Simulation summary

We ran r2SCAN+rVV10//rev-vdW-DF2 on RhH(PF3)4 adsorbed on Rh(111) precovered with 7.6 O per nm² (1.57 nm² cell) (remark: the same calculation in rev-vdW-DF2 missed its lab check on clean surfaces; an adsorbed state may be short-lived; it may split as it lands; the layer has a lower arrangement that the search missed; the search may have missed a lower arrangement of the layer; the slab's lower magnetic state isn't used) and found that its E_ads (negative if bound) is -0.87 eV.
We ran rev-vdW-DF2 on CoCp(CO)2 adsorbed on Co/Si-terminated CoSi(100) precovered with 1.9 (Cp) per nm² (periodic surface cell of 1.56 square nanometres) (remark: this method missed its lab check on clean surfaces; an adsorbed state may be short-lived) and found that its E_ads (negative if bound) is -1.98 eV and its shift in adsorption energy vs. the clean surface (positive if weaker) is 0.25 eV.